Computed values

According to PBEsol, a (001) film of ZnInGa (about 12 Å thick (on the ordered crystal's own axes)) (remark: doubtful) has an average DOS within approximately ±0.2 eV of the Fermi level of 0.368 states/eV per atom.
At the r2SCAN level, a neutral Ni vacancy ($\mathrm{V_{Ni}}$) in NiLaCa$_2$Ba in P4/mmm (vs. pure elements, 30 atoms/cell) shows a formation energy of 0.43 eV.
At the PET-OMat-S (machine-learned potential) level, neutral interstitial Cu ($\mathrm{Cu_{i}}$) in NbCsP$_2$O$_8$ in C2/m (vs. pure elements, 36 atoms/cell) shows a formation energy of 1.08 eV.
According to PET-OMat-S (machine-learned potential), Si at the Sb position ($\mathrm{Si_{Sb}}$) (site 2 of 3) in AuPd$_3$La$_2$Sb$_4$ in C222 (1 out of 12) has an energy of substitution of -0.05 eV.
According to r2SCAN, CrFeYSi$_2$(100) in I-4m2 (d$_{slab}$ = 7.7 Å) has a net magnetization of 0.93 μ_B/atom.
According to PBEsol, AgCsS$_3$(001) in C2/c (d$_{slab}$ = 10.3 Å) has an IP of 4.62 eV.
At the r2SCAN level, Ir$_3$VTi$_4$(100) in I4/mmm (d$_{slab}$ = 8.7 Å) shows a surface energy of 2.19 J/m^2.
At the r2SCAN+D3(BJ)-ATM+SOC level, Rh$_4$Ir$_5$(001) in Immm (d$_{slab}$ = 17.1 Å) shows a computed band gap of 0.00 eV.